First-principles data

Se1 Si1 Sr3 (space group P3m1) (at 1 GPa) was studied in GGA-PBE (remark: doubtful), where its hole conductivity effective mass (directional harmonic mean) equals 0.474 m_0. Ge1 Rb2 Se3 (space group C2/m) (uniaxial strain ε = -0.8% along [001]) was studied in GGA-PBEsol, where its hole conductivity effective mass (directional harmonic mean) equals 1.452 m_0, its E_strained − E_unstrained equals 0.251 meV/atom and its σ (uniaxial, tension positive) equals -0.166 GPa. Within GGA-PBE, Ge3 Hf1 O8 (space group Immm) (uniaxial strain ε = -1.5% along [010]) is found to have a hole conductivity effective mass (directional harmonic mean) of 1.615 m_0, an E_strained − E_unstrained of 2.307 meV/atom and a σ (uniaxial, tension positive) of -4.672 GPa. Li8 O3 S1 (space group P-42m) was studied in GGA-PBEsol, where its hole conductivity effective mass (directional harmonic mean) equals 1.570 m_0. Ba1 Ca1 F4 (space group R-3m) was studied in GGA-PBE (remark: doubtful), where its hole conductivity effective mass (directional harmonic mean) equals 5.334 m_0. In3Ga4AlSe8 (space group P3m1) (+2% uniaxial strain along [1-100], other dimensions held) was studied in PBE+D3(BJ), where its hole conductivity effective mass (directional harmonic mean) equals 0.172 m_0, its E_strained − E_unstrained equals 2.360 meV/atom and its σ (uniaxial, tension positive) equals 1.516 GPa. Within DFT-LDA, Cs1 F6 Rb2 Sc1 (space group I4/m) (remark: doubtful) is found to have a hole conductivity effective mass (directional harmonic mean) of 2.664 m_0. Within GGA-PBE, C2 Si1 Ti1 (space group P6_3mc) is found to have a hole conductivity effective mass (directional harmonic mean) of 0.680 m_0. Within optB88-vdW, FeAsS (space group P21/c) (-1% biaxial strain in the (100) plane) (remark: doubtful) is found to have a hole conductivity effective mass (directional harmonic mean) of 1.404 m_0. Within GGA-PBE, Al1 Ga1 O6 Sc2 (space group P-6m2) (uniaxial strain ε = +1.6% along [0001]) is found to have a hole conductivity effective mass (directional harmonic mean) of 1.216 m_0. Within revPBE, fluorite CaF2 (applied [001]–[110] shear of +4.5%) (remark: doubtful) is found to have a hole conductivity effective mass (directional harmonic mean) of 2.148 m_0. γ-CuI (space group F-43m) was studied in GGA-PBE, where its hole conductivity effective mass (directional harmonic mean) equals 0.413 m_0. Measurements on it find a hole mass of 1.4 m_e (γ). Within GGA-PBE, Au1 In1 K6 S4 (space group R-3) is found to have a hole conductivity effective mass (directional harmonic mean) of 2.240 m_0. Cd1 O6 Si2 Zn1 (space group R3) (uniaxial strain ε = +1% along [1-100]) was studied in GGA-PBE (remark: doubtful), where its hole conductivity effective mass (directional harmonic mean) equals 2.148 m_0. Within GGA-PBEsol, InAlN2 (space group P3m1) (-0.5% biaxial strain in the (0001) plane) is found to have a hole conductivity effective mass (directional harmonic mean) of 0.400 m_0, an E_strained − E_unstrained of 0.689 meV/atom and an average in-plane stress (tensile positive) of -1.611 GPa. I1 In1 Na1 P1 (space group R3m) was studied in GGA-PBE, where its hole conductivity effective mass (directional harmonic mean) equals 0.322 m_0.